Computed values

amorphous InGaZnO₄ with a low mass density of 5.53 g cm⁻³, Zn atom (bonded to 4 O; 3.67 Å from the defect) at an O vacancy holding one H (charge -1; as H on metal; the missing O was bonded to 1 In, 1 Ga and 2 Zn; nearest metals Zn at 1.9 Å, Ga at 1.9 Å, In at 2.3 Å, Zn at 2.4 Å and Ga at 3.5 Å); HSE06 on r2SCAN geometries (remark: such values missed their lab check; a learned potential made the glass; it may ionize in a larger cell; metals trap two of the electrons, and in HSE06 such forms are almost never as stable as charge +1); quadrupole coupling C_Q of ⁶⁷Zn 19.4 MHz